First-principles data

r2SCAN gives cubic W2Ga3Ag3O12 (space group Ia-3d, cubic) an E_f of -1.7 eV atom⁻¹.